| formula | symmetry | case | method | remark | highest phonon wavenumber at q = 0 (without LO–TO splitting) [cm-1] |
|---|---|---|---|---|---|
| TiAl | P-6m2 | +1% biaxial strain in the (0001) plane | MEAM (force field) | without LO-TO splitting | 439 |
| Cu₃Ga₂AlO₆ | C2/m | - | SevenNet-0 (machine-learned potential) | without LO-TO splitting | 679 |
| Rb₂SnO₂ | P2₁2₁2₁ | -1% biaxial strain in the (001) plane | PET-OMat-S+D3(BJ) (machine-learned potential) | without LO-TO splitting | 577 |
| Al₂GeSiO₇ | Cm | - | SevenNet-0+D3(BJ) (machine-learned potential) | without LO-TO splitting | 1098 |